orthorhombic K3SbS4 by r2SCAN+rVV10 => elastic shear modulus 5 GPa, Young's modulus (Y) 14 GPa
In3 Pt5 (space group Cmmm), (010) face by r2SCAN => work function Φ 4.39 eV
LuAlO3 (space group Ia-3) by HSE06 => theoretical smallest direct gap 6.41 eV
η-carbide-type Hf4Co2N by r2SCAN => ρ 13.03 g/cm³, formation energy with respect to competing phases 47 meV atom⁻¹, E_coh 6.46 eV per atom, total DOS at the Fermi energy 0.51 per eV per atom
N28 Si13 Ti1 W7 (space group R3) by HSE06 => theoretical band-gap energy 2.35 eV
Al1 Be2 C1 N1 (space group P63/mmc) by HSE06 => theoretical smallest direct gap 4.24 eV
H2 Na1 O4 P1 (space group P21/c) by r2SCAN => ΔEf -1.92 eV per atom [lab value: formation enthalpy = -1.991 eV/atom (298 K)]
Ga1 Rh12 Sb11 Se12 (space group P3) by r2SCAN+rVV10 => ΔEf -0.61 eV per atom